Calculated properties

W4V2CN (space group P-3m1, no. 164); DFT (r2SCAN); density 13.83 g/cm^3; mean distance to the closest neighbouring atom 2.275 Å; unit cell dimension a 2.966 Å; c lattice constant 13.61 Å; avg. NN distance at the W site (3 neighbors) 2.125 Å
Ta3W5 (space group Im-3m, no. 229); DFT (r2SCAN); density 18.37 g/cm^3; mean distance to the closest neighbouring atom 2.779 Å; unit cell dimension a 6.418 Å; avg. NN distance at the Ta site (8 neighbors) 2.779 Å
BaTiP2O8 (space group P-3m1); hybrid DFT (HSE06); density 3.673 g/cm^3; mean distance to the closest neighbouring atom 1.674 Å; unit cell dimension a 5.135 Å; c lattice constant 7.427 Å; avg. NN distance at the Ti site (6 neighbors) 1.921 Å
Na2LiBrI2 (space group Cmcm, no. 63); DFT (r2SCAN); density 3.644 g/cm^3; mean distance to the closest neighbouring atom 2.956 Å; unit cell dimension a 6.176 Å; b 18.48 Å; c lattice constant 6.174 Å; avg. distance from Na to its 6 NNs 3.106 Å
ordered Mg0.75Hg0.25Te (space group P-43m, no. 215); DFT (r2SCAN); density 4.758 g/cm^3; mean distance to the closest neighbouring atom 2.804 Å; unit cell dimension a 6.492 Å; avg. distance from Mg to its 4 NNs 2.797 Å
stannite-type copper zinc germanium sulfide; DFT (r2SCAN); density 4.409 g/cm^3; mean distance to the closest neighbouring atom 2.274 Å; unit cell dimension a 5.281 Å; c lattice constant 10.62 Å; avg. NN distance at the Cu site (4 neighbors) 2.280 Å; vs experiment: density 4.354 g/cm³ (stannite, 300 K, X-ray), a = 5.342, c = 10.513 Å (stannite, 300 K)
CdSe (space group Fm-3m), -2.4% biaxial strain in the (110) plane; DFT (r2SCAN); density 7.106 g/cm^3; mean distance to the closest neighbouring atom 2.775 Å; shortest Cd nearest-neighbour distance 2.775 Å; first-shell Cd bond distance (max.) 2.841 Å; perpendicular strain ε⊥ along the (110) normal 2.192 %; vs experiment: unstrained CdSe (P63mc): density 5.74 g/cm³ (300 K)
AuNi5Sn2 (space group I4/mmm, no. 139); DFT (r2SCAN); density 11.13 g/cm^3; mean distance to the closest neighbouring atom 2.650 Å; unit cell dimension a 5.483 Å; c lattice constant 7.225 Å; avg. NN distance at the Au site (12 neighbors) 2.680 Å
cubic diamond (carbon), uniaxial strain ∥ [110]: -1.5%; DFT (r2SCAN); density 3.574 g/cm^3; mean distance to the closest neighbouring atom 1.529 Å; shortest C nearest-neighbour distance 1.529 Å; first-shell C bond distance (max.) 1.543 Å; avg. transverse strain εT 0.090 %; vs experiment: unstrained C (diamond, Fd-3m): density 3.52 g/cm³ (CVD)
Cd2Zn5Te7 (space group R3m, no. 160); DFT (r2SCAN); density 5.634 g/cm^3; mean distance to the closest neighbouring atom 2.673 Å; unit cell dimension a 4.398 Å; c lattice constant 76.28 Å; avg. NN distance at the Te site (4 neighbors) 2.706 Å
Rb3I2ClF6 (space group C2/m, no. 12); DFT (PBEsol); density 3.298 g/cm^3; mean distance to the closest neighbouring atom 2.224 Å; unit cell dimension a 7.958 Å; b 13.78 Å; c lattice constant 6.569 Å; lattice parameter β (conventional cell) 112.7 °
SrCaTiPtO6 (space group I-4); hybrid DFT (HSE06); density 6.658 g/cm^3; mean distance to the closest neighbouring atom 2.054 Å; unit cell dimension a 5.447 Å; c lattice constant 7.846 Å; avg. distance from Sr to its 12 NNs 2.753 Å; avg. distance from Ca to its 12 NNs 2.747 Å
InGa2Al3Sb6 (space group Pmm2, no. 25); DFT (r2SCAN); density 4.892 g/cm^3; mean distance to the closest neighbouring atom 2.678 Å; unit cell dimension a 4.402 Å; b 13.21 Å; c lattice constant 6.222 Å; avg. NN distance at the Sb site (4 neighbors) 2.696 Å
CrCdAlF6 (space group P312, no. 149); hybrid DFT (HSE06); density 3.435 g/cm^3; mean distance to the closest neighbouring atom 2.036 Å; unit cell dimension a 5.631 Å
CsAuZnTe2 (space group Cmme, no. 67); DFT (r2SCAN); density 6.149 g/cm^3; mean distance to the closest neighbouring atom 2.893 Å; unit cell dimension a 6.706 Å; b 14.57 Å; c lattice constant 7.192 Å; avg. distance from Zn to its 4 NNs 2.688 Å
BaGa2O4 (space group P6322); hybrid DFT (HSE06); density 5.049 g/cm^3; mean distance to the closest neighbouring atom 1.979 Å; unit cell dimension a 5.328 Å; c lattice constant 9.119 Å; avg. NN distance at the Ga site (4 neighbors) 1.831 Å
Ag2AuIn (space group F-43m, no. 216); DFT (r2SCAN); density 11.88 g/cm^3; mean distance to the closest neighbouring atom 2.882 Å; unit cell dimension a 6.656 Å; avg. NN distance at the Au site (10 neighbors) 2.971 Å
C2Si3 (space group Cm, no. 8); DFT (r2SCAN); density 3.030 g/cm^3; mean distance to the closest neighbouring atom 1.821 Å; unit cell dimension a 10.42 Å; b 2.763 Å; c lattice constant 9.265 Å; lattice parameter β (conventional cell) 117.2 °
ordered Mo1.5W0.5IrNi (space group Fmm2, no. 42); DFT (r2SCAN); density 14.49 g/cm^3; mean distance to the closest neighbouring atom 2.623 Å; unit cell dimension a 5.421 Å; b 7.750 Å; c lattice constant 10.62 Å; avg. distance from Mo to its 12 NNs 2.702 Å
CoCu7 (space group Fmmm, no. 69); DFT (r2SCAN); density 9.101 g/cm^3; mean distance to the closest neighbouring atom 2.522 Å; unit cell dimension a 5.102 Å; b 5.103 Å; c lattice constant 14.12 Å; avg. NN distance at the Cu site (12 neighbors) 2.533 Å
Ti3MoSi2 (space group P4/mmm, no. 123); DFT (r2SCAN); density 5.450 g/cm^3; mean distance to the closest neighbouring atom 2.675 Å; unit cell dimension a 3.305 Å; c lattice constant 8.249 Å; avg. NN distance at the Si site (14 neighbors) 2.874 Å
In3BP3As (space group Cm, no. 8); DFT (r2SCAN); density 4.866 g/cm^3; mean distance to the closest neighbouring atom 2.299 Å; unit cell dimension a 13.13 Å; b 3.956 Å; c lattice constant 6.953 Å; lattice parameter β (conventional cell) 98.73 °
Al3BAs4 (space group Amm2, no. 38); DFT (r2SCAN); density 3.951 g/cm^3; mean distance to the closest neighbouring atom 2.281 Å; unit cell dimension a 3.854 Å; b 7.747 Å; c lattice constant 11.02 Å; average first-shell bond length around the As site 2.337 Å
ZnGeO3 (space group Amm2); DFT (r2SCAN); density 4.329 g/cm^3; mean distance to the closest neighbouring atom 1.801 Å; unit cell dimension a 3.012 Å; b 5.580 Å; c lattice constant 8.490 Å; minimum pair distance r_min around Zn sites 2.013 Å